Simulation summary

With r2SCAN meta-GGA, we obtain for Sn<sub>Ga</sub> in Al<sub>2</sub>GaBAs<sub>4</sub> in R3m (1 in 4) (remark: doubtful) a ΔE<sub>sub</sub> of 1.88 eV.
With BEEF-vdW, we obtain for Zn<sub>Co</sub> (next to 8 Co and 4 Rh) in Co<sub>5</sub>Rh<sub>4</sub> in I4/mmm (1 in 15) (remark: doubtful: it includes the strain energy of another functional's geometry) a ΔE<sub>sub</sub> of -0.28 eV.
Calculations on Co<sub>Cu</sub> in Al<sub>6</sub>Cu in I4/mmm (1 in 5) with LAK (remark: doubtful: it includes the strain energy of another functional's geometry) yield a ΔE<sub>sub</sub> of -0.37 eV.
With r²SCAN+D3(BJ), we obtain for Ga<sub>Pt</sub> in PtZr<sub>2</sub>S<sub>6</sub> in P-3m1 (1 in 4) a ΔE<sub>sub</sub> of 0.32 eV.
Calculations on Ge<sub>Ga</sub> in Ga<sub>2</sub>InZr<sub>2</sub> in P4/mbm (1 in 12) with r2SCAN meta-GGA yield a ΔE<sub>sub</sub> of 0.14 eV.
With r2SCAN meta-GGA, we obtain for Bi<sub>Pd</sub> (4-fold site) in Pd<sub>2</sub>Si in P31m (1 in 18) a ΔE<sub>sub</sub> of 4.16 eV.
With DFT-LDA, we obtain for Si<sub>As</sub> in ZnKAs in P-6m2 (1 in 12) (remark: doubtful: it includes the strain energy of another functional's geometry) a ΔE<sub>sub</sub> of 1.77 eV.
With DFT (PBEsol), we obtain for La<sub>Gd</sub> in fergusonite TaGdO<sub>4</sub> in C2/c (1 in 4) a ΔE<sub>sub</sub> of 0.15 eV.
With DFT (PBEsol), we obtain for Y<sub>La</sub> in RuLaBa<sub>2</sub>O<sub>6</sub> in R-3 (1 in 4) (remark: not the ground state) a ΔE<sub>sub</sub> of -0.72 eV.
Calculations on Ge<sub>Ga</sub> in Ga<sub>2</sub>TiF<sub>8</sub> in C2/m (1 in 6) with r²SCAN-L (remark: doubtful: it includes the strain energy of another functional's geometry) yield a ΔE<sub>sub</sub> of 1.61 eV.
With r²SCAN+SOC, we obtain for Hg<sub>Zn</sub> in wurtzite ZnTe in P6<sub>3</sub>mc (1 in 18) (remark: doubtful: it includes the strain energy of another functional's geometry) a ΔE<sub>sub</sub> of 0.74 eV.
Calculations on Bi<sub>Ta</sub> in VTaN in P3m1 (1 in 9) with r2SCAN meta-GGA yield a ΔE<sub>sub</sub> of 4.54 eV.
Calculations on As<sub>Sb</sub> in Sr<sub>4</sub>SbP<sub>2</sub> in I-42d (1 in 4) with r2SCAN meta-GGA yield a ΔE<sub>sub</sub> of -0.39 eV.
With PET-OMat-S (machine-learned potential), we obtain for Mn substituting for Mo in HfZr2MoC4 in R3m (1 in 4) a ΔE<sub>sub</sub> of 1.10 eV.
With DFT (PBEsol), we obtain for Al<sub>Ge</sub> (site 2 of 3) in NiPt<sub>3</sub>Y<sub>2</sub>Ge<sub>4</sub> in C222 (1 in 12) a ΔE<sub>sub</sub> of -0.84 eV.
Calculations on I<sub>Te</sub> in AgLaSeTe in P2<sub>1</sub>/c (1 in 8) with DFT (PBEsol) yield a ΔE<sub>sub</sub> of 0.42 eV.
Calculations on Hf substituting for Ti in TiCoNi2Al4 in P4/mmm (1 in 4) with optB88-vdW (remark: doubtful: it includes the strain energy of another functional's geometry) yield a ΔE<sub>sub</sub> of 0.46 eV.
With SCAN+rVV10, we obtain for Sn substituting for Al (site 4 of 6) in Al3As2Sb in P1 (1 in 12) (remark: doubtful: it includes the strain energy of another functional's geometry) a ΔE<sub>sub</sub> of 1.55 eV.
With DFT (PBEsol), we obtain for W<sub>Nb</sub> in NbKO<sub>3</sub> in Amm2 (1 in 6) a ΔE<sub>sub</sub> of 1.75 eV.
With HSE06 hybrid DFT, we obtain for Hg<sub>Zn</sub> (next to 8 Hf, 1 Pt and 5 Zn) in Zn<sub>4</sub>PtHf<sub>5</sub> in P4/mmm (1 in 16) (remark: doubtful: it includes the strain energy of another functional's geometry) a ΔE<sub>sub</sub> of 0.45 eV.
With r²SCAN+SOC, we obtain for Pd<sub>Au</sub> in Sn<sub>3</sub>AuBa in I4mm (1 in 5) (remark: doubtful: it includes the strain energy of another functional's geometry) a ΔE<sub>sub</sub> of -0.67 eV.
With DFT (PBEsol), we obtain for Zr<sub>Y</sub> in AgCrY<sub>2</sub>C in P4/mmm (1 in 12) a ΔE<sub>sub</sub> of 0.17 eV.
With PET-OMat-S+D3(BJ) (machine-learned potential), we obtain for S<sub>N</sub> (site 2 of 2) in orthorhombic BeSiN<sub>2</sub> in Pna2<sub>1</sub> (1 in 32) a ΔE<sub>sub</sub> of 2.70 eV.
With HSE06 hybrid DFT, we obtain for Nb<sub>U</sub> in UNa<sub>4</sub>O<sub>5</sub> in I4/m (1 in 4) (remark: doubtful: it includes the strain energy of another functional's geometry) a ΔE<sub>sub</sub> of 5.62 eV.